Computed values

Task: estimate the DD-PBE0 on HSE06 geometries result for a substitutional nitrogen dopant complexed with a substitutional gold dopant in diamond cubic silicon (charge -1, spin 1/2, about Cs symmetry, nucleus: Si with 3 Si at 2.31 to 2.35 Å and 1 Au at 2.38 Å, 2.38 Å from the atom with the most spin, mean of 2 alike) (remark: the isotropic part lacks core polarization).
Answer: isotropic part of the ²⁹Si hyperfine tensor -97.6 MHz and ²⁹Si anisotropic hyperfine parameter b (with A∥ = a + 2b) -19.9 MHz

Task: estimate the r2SCAN on HSE06 geometries result for a missing oxygen atom complexed with an arsenic substitutional on silicon in α-quartz silica (charge 0, spin 1/2, about C1 symmetry, nucleus: Si with 3 O at 1.62 to 1.63 Å, with the most spin) (remark: the isotropic part lacks core polarization).
Answer: isotropic part of the ²⁹Si hyperfine tensor -1019 MHz and ²⁹Si anisotropic hyperfine parameter b (with A∥ = a + 2b) -48.5 MHz

Q: What does DD-PBE0 on HSE06 geometries give for oxygen at an interstitial site in beta-silicon nitride (charge -1, spin 1/2, about Cs symmetry, nucleus: Si with 1 O at 1.76 Å and 4 N at 1.77 to 1.92 Å, 1.76 Å from the atom with the most spin) (remark: this charge is never the stable one; the isotropic part lacks core polarization)?
A: The isotropic part of the ²⁹Si hyperfine tensor is 28.5 MHz and the ²⁹Si anisotropic hyperfine parameter b (with A∥ = a + 2b) is -0.52 MHz.

Q: What does DD-PBE0 on HSE06 geometries give for a vacancy of Si next to interstitial O in 4H-SiC in P63mc (4H polytype, charge +1, spin 1/2, on the hexagonal site of Si, about Cs symmetry, nucleus: Si with 4 C at 1.84 to 1.89 Å, 1.84 Å from the atom with the most spin, mean of 3 alike) (remark: a lower, rearranged state exists; the isotropic part lacks core polarization)?
A: The isotropic part of the ²⁹Si hyperfine tensor is 29.0 MHz and the ²⁹Si anisotropic hyperfine parameter b (with A∥ = a + 2b) is 0.61 MHz.